Simulation summary

Substitutional indium on the scandium site (In_Sc) in ZrScTe (space group No. 129) (sublattice concentration 1/8) was studied in DFT (r2SCAN), where its a-axis length equals 4.189 Å, its lattice parameter c equals 7.985 Å, its average distance from the dopant site to its 5 nearest neighbors equals 3.141 Å and its relative change in volume per atom equals 2.587 %.
Si substituting for P in Cd3PI3 (space group Pm) (1 in 4) was studied in hybrid DFT (HSE06), where its a-axis length equals 7.519 Å, its lattice constant b equals 4.385 Å, its lattice parameter c equals 7.983 Å, its average distance from the dopant site to its 4 nearest neighbors equals 2.568 Å and its relative change in volume per atom equals 0.765 %.
Within DFT (r2SCAN), substitutional magnesium on the tin site (Mg_Sn) in SnIr (space group No. 164) (sublattice concentration 1/18) is found to have an a-axis length of 3.981 Å, a lattice parameter c of 5.642 Å, an average distance from the dopant site to its 6 nearest neighbors of 2.752 Å and a relative change in volume per atom of -0.297 %.
Ba2Bi2O2Se3 (space group C2/m) was studied in DFT (r2SCAN), where its a-axis length equals 14.04 Å, its lattice constant b equals 4.202 Å and its lattice parameter c equals 9.919 Å.
TiMoCN (space group P3) was studied in DFT (r2SCAN), where its a-axis length equals 5.135 Å and its lattice parameter c equals 5.694 Å.
Substitutional gallium on the indium site (Ga_In) in In3Pd3Mg (space group No. 166) (sublattice concentration 1/12) was studied in DFT (r2SCAN), where its a-axis length equals 9.074 Å, its lattice parameter c equals 5.525 Å, its average distance from the dopant site to its 6 nearest neighbors equals 2.662 Å and its relative change in volume per atom equals -1.171 %.
Within DFT (r2SCAN), Ti8CoNi3 (space group C2/m) is found to have an a-axis length of 8.452 Å, a lattice constant b of 8.447 Å, a lattice parameter c of 5.266 Å and a β (conventional cell) of 113.7 deg.
GaZn7Ca2 (space group No. 115) was studied in DFT (r2SCAN) (remark: doubtful: the k-mesh, or the interpolation on it, may be too coarse), where its a-axis length equals 4.220 Å and its lattice parameter c equals 10.45 Å.
Within DFT (r2SCAN), substitutional palladium on the silicon site (Pd_Si) in FeSi-type ruthenium monosilicide (space group No. 198) (sublattice concentration 1/16) is found to have an a-axis length of 4.717 Å, an average distance from the dopant site to its 13 nearest neighbors of 2.724 Å and a relative change in volume per atom of 0.758 %.
Substitutional boron on the carbon site (B_C) in AuIrSr2C (space group No. 123) (sublattice concentration 1/6) was studied in DFT (r2SCAN), where its a-axis length equals 5.494 Å, its lattice parameter c equals 3.866 Å, its average distance from the dopant site to its 2 nearest neighbors equals 2.003 Å and its relative change in volume per atom equals 1.019 %.
Substitutional copper on the aluminum site (Cu_Al) (site 2 of 2) in rhombohedral aluminum carbide (sublattice concentration 1/16) was studied in DFT (r2SCAN), where its a-axis length equals 3.346 Å, its lattice parameter c equals 24.76 Å, its average distance from the dopant site to its 4 nearest neighbors equals 2.181 Å and its relative change in volume per atom equals 0.027 %.
Within DFT (r2SCAN), substitutional tin on the cobalt site (Sn_Co) in Co3CrMg2S8 (space group No. 166) (sublattice concentration 1/6) (remark: not the ground state) is found to have an a-axis length of 7.078 Å, a lattice parameter c of 17.30 Å, an average distance from the dopant site to its 6 nearest neighbors of 2.533 Å and a relative change in volume per atom of 4.209 %.
Within DFT (r2SCAN), substitutional palladium on the zinc site (Pd_Zn) in sphalerite (zinc sulfide) (sublattice concentration 1/16) is found to have an a-axis length of 5.397 Å, an average distance from the dopant site to its 4 nearest neighbors of 2.401 Å and a relative change in volume per atom of 0.466 %.
Within DFT (r2SCAN), IrRhZnSi (space group F-43m) is found to have an a-axis length of 5.917 Å.
Within DFT (PBEsol), substitutional platinum on the nickel site (Pt_Ni) in Zn5NiPd (space group No. 123) (sublattice concentration 1/4) is found to have an a-axis length of 4.188 Å, a lattice parameter c of 5.717 Å, an average distance from the dopant site to its 8 nearest neighbors of 2.525 Å and a relative change in volume per atom of 2.493 %.
Substitutional antimony on the germanium site (Sb_Ge) in Si4C3Ge (space group No. 38) (sublattice concentration 1/4) was studied in DFT (r2SCAN), where its a-axis length equals 3.190 Å, its lattice constant b equals 6.705 Å, its lattice parameter c equals 9.544 Å, its average distance from the dopant site to its 4 nearest neighbors equals 2.421 Å and its relative change in volume per atom equals 1.252 %.